Simulation summary

According to r2SCAN+rVV10 on rev-vdW-DF2 geometries, an ordered monolayer of the amine C18H39N (R-NH2 → RNH2*, R = octadecyl) on pristine Cu(111) (coverage 4.55 molecules nm⁻², 1 per surface cell) (remark: this kind of calculation missed its lab check; such changes were mostly too negative) has a change in work function on coating of -2.89 eV.
According to BEEF-vdW on rev-vdW-DF2 geometries, an ordered monolayer of the aminosilane C22H49NSi (O-H* + R-SiMe2(NMe2) → O-SiMe2R* + HNMe2, R = octadecyl) on hydroxylated α-Al2O3(0001) (15.3 bridging OH/nm²) (coverage 2.04 molecules nm⁻², 2 per surface cell) (remark: this kind of calculation missed its lab check; such changes were mostly too negative) has a change in work function on coating (the step in the vacuum level, with no band bending) of 0.37 eV.